Calculated properties

Q: What does r²SCAN give for polar orthorhombic (Pca21) ZrO2 with Sc on 6.25% of the cation sites, compensating vacancies on 1.56% of the O sites and uncompensated vacancies on 3.12% of the O sites (stress-free, one quasi-random Zr30Sc2O61 cell, uniform polarization reversal with oxygen crossing the cation planes, through Pbcm) (remark: not checked against measurements)?
A: The ΔE_sw (switching barrier) is 141.2 meV per formula unit, the energy of the switched state referenced to the as-built state, dopants staying on the same sites is 13.9 meV per formula unit and the spontaneous polarisation along c, taken as half the switched charge is 67.5 μC/cm².

Task: estimate the DD-r²SCAN result for aluminum-site hafnium (HfAl) in theta-Al2O3 (6-fold O-coordinated Al site, mean distance 1.93 Å, total magnetic moment 0 μB for q = +1 and 1 μB for q = 0) (remark: such barriers missed their lab check, and real ones can be far lower).
Answer: E_b,n (classical, CC diagram, q = +1 before capture) 0.05 eV and Marcus barrier for electron capture in charge state +1 0.01 eV

Task: estimate the r²SCAN result for a freestanding (100) thin film (t = 0.69 nm) of tetragonal NbAs (I41md, tetragonal) (thickness: 4 atomic layers, top-side adsorbate: ordered F at 2.4 atoms/nm², temperature: 300 K, transport direction: [010]) (remark: not checked against measurements; a slightly lower magnetic state may exist).
Answer: width-normalised ballistic conductance for a chemical potential shift of -0.2 eV 3.68 G₀/nm, width-normalised ballistic conductance for a chemical potential shift of -0.1 eV 2.77 G₀/nm, width-normalised ballistic conductance for a chemical potential shift of +0.1 eV 3.22 G₀/nm and width-normalised ballistic conductance for a chemical potential shift of +0.2 eV 3.17 G₀/nm

Q: What does HSE06 on r²SCAN geometries give for a Zn atom (bonded to 3 O; 3.77 Å from the defect) at an O vacancy holding two H (charge +2; as one H on metal and a hydroxyl; the missing O was bonded to 3 In and 1 Zn; nearest metals In at 2.1 Å, In at 2.1 Å, Zn at 2.5 Å, In at 2.6 Å and Zn at 3.2 Å) in amorphous In-Ga-Zn-O (In:Ga:Zn = 2:1:3) (remark: such values missed their lab check; a learned potential made the glass)?
A: The ⁶⁷Zn quadrupolar coupling constant C_Q is 51.3 MHz.

Task: estimate the RPBE result for Co on the Ru sublattice at the Σ9 (221)[1-10] symmetric tilt GB of CsCl-ordered RuAl (area per solute atom of 0.80 nm²) (remark: not checked against measurements).
Answer: E_seg,min (from a substitutional site in bulk RuAl, negative if bound) 0.15 eV

Q: What does rev-vdW-DF2//r²SCAN+rVV10 give for the removal of one surface atom as Au(g) on bare Au(100) following sulfur adsorption, 0.7 × 10¹⁴ cm⁻² S added (surface area of 1.34 nm² per cell) (remark: not checked against measurements; an upper bound)?
A: The removal energy of the most easily removed site found, with surface species providing any ligands is 3.61 eV.

Q: What does DD-PBE0 on HSE06 geometries give for silicon-site cobalt (CoSi) in sinoite (Si2N2O) (charge -1, spin 2, about C1 symmetry, nucleus: Co with 1 O at 1.79 Å and 3 N at 1.88 Å, part of the defect and with the most spin) (remark: not checked against measurements)?
A: The ⁵⁹Co nuclear quadrupole coupling constant is 186 MHz.

Q: What does HSE06 ΔSCF give for an N atom (bonded to 3 Ga at 1.83 to 1.84 Å; 0.0 Å from the defect's centre; 1.0 Å into the GaN from the interface at the N face (000-1) of GaN) at an N dangling bond (backed by three Ga) (charge -1; 1.0 Å into the GaN from the interface at the N face (000-1) of GaN) in a stack of SiO2/GaN stack with interfaces on the polar GaN faces (remark: atoms' shifts narrowly missed their lab check; one small model of the interface)?
A: The N 1s core-level shift relative to the same atom in the defect-free structure is -2.68 eV.

Q: What does r²SCAN ΔSCF on HSE06 geometries give for an O atom (bonded to 2 Si at 1.62 Å with an angle of 128°; 3.6 Å from the defect's centre; 2.8 Å into the amorphous SiO2 from the interface) at a Si dangling bond (backed by three Si, a model of the Pb1 centre) with Al in place of the Si (charge 0; 0.8 Å into the Si from the interface) in a stack of Si(001) with an overlayer of SiO2 (remark: atoms' shifts narrowly missed their lab check; one small model of the interface)?
A: The O 1s core-level shift with respect to the mean binding energy in the interior of a-SiO2 without the defect is -0.18 eV.

Q: What does r²SCAN+rVV10//rev-vdW-DF2 give for adsorbed Si2H6 on tetragonal WSi2(112) (Si termination, 12.9 O/nm² preadsorbed) (in-plane cell area 1.24 nm²) (remark: the same calculation in rev-vdW-DF2 missed its lab check on clean surfaces; the surface itself rearranges; may include a further rebuilding of the surface; it binds differently on the clean surface)?
A: The adsorption energy difference from the bare surface (positive if weaker) is -0.28 eV.

Q: What does r²SCAN give for gallium-site rhodium (RhGa) in 3C-GaP (total magnetic moment 0 μB for q = +2 and 1 μB for q = +1) (remark: one charge would lose its carrier to a band; such energies were too low in their lab check)?
A: The vertical emission energy for radiative capture of an electron by the defect in charge state +2 is 1.69 eV and the vertical photoionization energy for hole emission from charge state +2 is 0.15 eV.

Q: What does HSE give for C interstitial near the amorphous SiO2/amorphous InGaZnO4 interface (interface 2, 1.4 Å into a-InGaZnO4, charge +2: bonded to 1 Ga + 2 O, charge 0: bonded to 2 O + 1 Zn) (remark: one site in one model; one charge is only metastable; the glass itself may hold the carrier; includes a wider rearrangement of the stack; not converged with the cell's size; this method missed its lab check)?
A: The (+2/+1) charge transition level above the VBM of amorphous InGaZnO4 is 3.11 eV, the trap depth below the conduction band of amorphous InGaZnO4, +2/+1 transition is -0.48 eV, the (+2/+1) charge transition level above the VBM of amorphous SiO2 is 4.27 eV and the trap depth below the conduction band of amorphous SiO2, +2/+1 transition is 3.20 eV.